First-principles data

r2SCAN+rVV10 predicts that one NH3 molecule in B-doped silica glass with B/Si = 4/15 (simulated as Si30B8O72) (at one cell's bottleneck, in a ring of 7 Si and 7 O atoms, centred 1.27 Å from the nearest atom of the undisturbed glass, closest contact H to O 1.86 Å) (remark: not checked against measurements; the glass is a bond-switching model; a lower path may be missing) has a permeation barrier (highest point on the lowest-barrier path through the glass, relative to the free gas) of 0.63 eV, a diffusion activation energy ED (maximum along the most favourable pathway through the glass, measured from the most stable site) of 1.71 eV and a zero-point vibrational energy correction to the permeation barrier height of 0.17 eV.
PBE0-D3(BJ) on r2SCAN+rVV10 geometries predicts that one NO molecule in SiO2 (amorphous, low density) (at one cell's bottleneck, in a ring of 8 Si and 8 O atoms, centred 2.39 Å from the nearest atom of the undisturbed glass, closest contact N to O 2.58 Å) (remark: not checked against measurements; the glass is a bond-switching model; the search can miss sites where the gas takes an electron or reacts) has a permeation barrier (highest point on the lowest-barrier path through the glass, relative to the free gas) of 0.40 eV and a diffusion activation energy ED (maximum along the most favourable pathway through the glass, measured from the most stable site) of 0.65 eV.